Computed values

formula  system  theory  remark  result
SiMe3Cl adsorbed on hydroxylated α-Al2O3(1-102), with 4.1 terminal OH and 4.1 bridging OH per nm²  coverage 0.82 per nm², intact  HSE06-D3//r2SCAN+rVV10  not checked against measurements; at best metastable, as a reacted form is lower in r2SCAN+rVV10  adsorption energy, defined as E(adsorbate/surface) − E(surface) − E(free adsorbate) -0.65 eV
adsorbed AsH<sub>3</sub> on a bare β-Si<sub>3</sub>N<sub>4</sub> (0001) surface  coverage 0.67 per nm², intact  HSE06-D3//r2SCAN+rVV10  not checked against measurements; the surface is metastable, as it has a lower form; at best metastable, as a reacted form is lower in r2SCAN+rVV10  adsorption energy, defined as E(adsorbate/surface) − E(surface) − E(free adsorbate) -1.76 eV
ZrCp(NMe2)3 adsorbed on Ge(100)-(2×1), with one OH and one H on each dimer, and every OH on the same side of the row  coverage 0.78 per nm², intact  r2SCAN+rVV10  not checked against measurements; at best metastable, as a reacted form is lower in r2SCAN+rVV10  adsorption energy, defined as E(adsorbate/surface) − E(surface) − E(free adsorbate) -1.14 eV
Co(acac)3 adsorbed on Si-terminated CoSi2(111) precovered with 6.1 H per nm²  1.49 nm² cell, acac: acetylacetonate  r2SCAN+rVV10//rev-vdW-DF2  the same calculation in rev-vdW-DF2 missed its lab check on clean surfaces  energy of adsorption (negative = exothermic) -1.00 eV; adsorption energy relative to that on the clean surface (positive = destabilized) 0.27 eV
GaMe3 adsorbed on AlN(0001), with OH on three in four of the top Al atoms and H2O on the rest  coverage 1.00 per nm², intact  ωB97M-V//r2SCAN+rVV10  not checked against measurements; the slab has an unscreened polarization field; the surface is metastable, as it has a lower form; a bond of the surface opens  adsorption energy, defined as E(adsorbate/surface) − E(surface) − E(free adsorbate) -0.83 eV
CHF<sub>3</sub> on Si(111) whose top Si atoms each carry one CH<sub>3</sub>  coverage 0.87 per nm², intact  r2SCAN+rVV10  not checked against measurements  adsorption energy, defined as E(adsorbate/surface) − E(surface) − E(free adsorbate) -0.18 eV
(CH3)2NNH2 on Ru(0001) with 1.9 preadsorbed MeCp ligands per nm²  surface cell area 1.59 nm²  r2SCAN+rVV10//rev-vdW-DF2  the same calculation in rev-vdW-DF2 missed its lab check on clean surfaces  energy of adsorption (negative = exothermic) -1.49 eV
N<sub>2</sub>H<sub>4</sub> on Cl-precovered Ir(111) (7.8 Cl/nm²)  1.03 nm² cell  optB88-vdW//rev-vdW-DF2  the same calculation in rev-vdW-DF2 missed its lab check on clean surfaces; the layer rearranges into a higher form than its reference, and a lower one may exist; the search may have missed a lower arrangement of the layer  energy of adsorption (negative = exothermic) -2.22 eV; adsorption energy relative to that on the clean surface (positive = destabilized) -0.57 eV
CH3 adsorbed on Si-terminated PtSi(011) (axes b < a < c) precovered with 6.3 Cl per nm²  1.58 nm² cell  rev-vdW-DF2  this method missed its lab check on clean surfaces; the surface itself rearranges  energy of adsorption (negative = exothermic) -1.76 eV; adsorption energy relative to that on the clean surface (positive = destabilized) 1.27 eV
CO<sub>2</sub> on GaN(0001) with the top Ga atoms 75% NH<sub>2</sub>- and 25% NH<sub>3</sub>-covered  coverage 0.95 per nm², intact  r2SCAN+rVV10  not checked against measurements; the slab has an unscreened polarization field; at best metastable, as a reacted form is lower in r2SCAN+rVV10  adsorption energy, defined as E(adsorbate/surface) − E(surface) − E(free adsorbate) -0.24 eV
Al(CH<sub>3</sub>)<sub>3</sub>(ads) on Al<sub>3</sub>Ta(110) (Al-term., 8.6 CH<sub>3</sub>/nm² preadsorbed)  1.4 nm² cell  r2SCAN+rVV10//rev-vdW-DF2  the same calculation in rev-vdW-DF2 missed its lab check on clean surfaces; an adsorbed state may be short-lived; it may split as it lands; the layer has a lower arrangement that the search missed  energy of adsorption (negative = exothermic) -0.55 eV
Mo((CH3)3CN)2Cl2 adsorbed on Mo(110) precovered with 2.3 (CH3)3CN per nm²  1.75 nm² cell  r2SCAN+rVV10//rev-vdW-DF2  the same calculation in rev-vdW-DF2 missed its lab check on clean surfaces; it may split as it lands  energy of adsorption (negative = exothermic) -4.14 eV